## N3≡Ga• dangling bond near the SiO2/GaN polar-face interfaces, 0.7 Å into the GaN from interface 1, the Ga face, (0001), of GaN against SiO2, total charge 0, reaction: among the atoms of Ga-F + H2O, a step that breaks Ga-F, Ga-O and Ga-O and forms Ga-O, Ga-O and Ga-F
RPBE results
remark: one path at one site in one model; a more direct path may be much lower; not checked against measurements
forward energy barrier: 0.26 eV
E_a,rev: 1.79 eV

## gas-phase ligand transfer Sn(N(CH3)2)4 + Si2H6 -> SnH(N(CH3)2)3 + CH3N(CH3)SiH2SiH3
ωB97X-D3(BJ) results
reaction entropy ΔS_r (298 K, 1 bar): 41.7 J/(mol K)
zero-point energy correction to the reaction enthalpy: 0.7 kJ mol⁻¹

## hydroxylated α-cristobalite SiO2(101) (single silanols, 4.9 OH/nm²), C atom (in C4H12NO3Si; bonded to N and 3 C) of the adsorbed product of the step O-SiH2(NHtBu)* + O3 → O-SiH(NHtBu)(OOOH)* (earlier: SiH2(NHtBu)2 binds at O-H and loses NHtBu as tBuNH2), adsorption density 0.61 nm⁻²
PBEsol ΔSCF on r2SCAN+rVV10 geometries results
remark: its lab check passed, but had no case like this; the product may have lower forms
C 1s BE (vs. E_vac of the adsorbate-free surface, one-point calibration to experiment): 291.70 eV

## bare Mo(110) surface, surface Mo atom (bonded to 10 Mo, and to Cl and W of the adsorbate; 0.1 Å above the adsorbate-free surface's top heavy atom) beside intact adsorbed WOCl4, adsorption density 0.89 nm⁻²
PBEsol ΔSCF on r2SCAN+rVV10 geometries results
remark: its lab check passed, but had no case like this; partly dissociated, with a bond stretched by over 18%; at best metastable, as a reacted form is lower
E_B(Mo 3d5/2) (E_F = 0, calibrated to one experimental line): 227.69 eV
Mo 3d5/2 binding energy shift relative to the substrate peak: -0.21 eV

## solid Mo(C9H14N2)(CO)5 (C9H14N2 has SMILES C=CCN1[C-]=[N+](CC=C)CC1), P21/c molecular solid, 4 f.u. in each primitive cell, hypothetical packing borrowed from the analogous tungsten compound
r2SCAN+rVV10//rev-vdW-DF2 results
remark: the same calculation in rev-vdW-DF2 missed its lab check on differences between like compounds
energy of sublimation in the static-lattice approximation: 138.1 kJ mol⁻¹
ΔH_subl at T = 298 K: 132.8 kJ mol⁻¹

## monoclinic ZrO2 (P21/c, #14), fluorine substitutional on oxygen complexed with a nitrogen substitutional on oxygen, charge -1, spin 1/2, on the O site with 4 Zr at a mean 2.21 Å and the O site with 3 Zr at a mean 2.09 Å, about C1 symmetry, nucleus: Zr with 7 O at 2.05 to 2.30 Å, 3.3 Å from the atom with the most spin
PBEsol on HSE06 geometries results
remark: hardly checked against measurements for such a metal; much of the isotropic part may be the PAW potential's error; the isotropic part is numerically unsure by about 3 MHz; the orbital term is left out, and may be large; the isotropic part lacks core polarization
⁹¹Zr isotropic hyperfine coupling constant: 10.3 MHz

## step in which adsorbed Ni(CH2CHCH2)2 and adsorbed O react to give adsorbed Ni(CH2CHCH2) and adsorbed CH2CHCH2O on Ni(111)
harmonic transition-state theory on RPBE//rev-vdW-DF2 results
remark: the saddle is only one stage's, and another may be higher; DFT didn't follow the whole path
log₁₀(k_1/s⁻¹), forward step, per site with θ = 1 for each adsorbed reactant, T = 200 °C: 1.3
log₁₀(k_1/s⁻¹), forward step, per site with θ = 1 for each adsorbed reactant, T = 300 °C: 3.4
log₁₀(k_1/s⁻¹), forward step, per site with θ = 1 for each adsorbed reactant, T = 400 °C: 4.9
log10(k_rev/s⁻¹) at 300 °C, per site at unit coverages: 3.5

## interstitial Ti atom in a-SiOₓ (x = 1.5), E_F at midgap
r2SCAN+rVV10 on r2SCAN geometries results
remark: not checked against measurements; the glass is a bond-switching model; charge or spin leaves the guest in some cells
charge state with the lowest formation energy: 1 e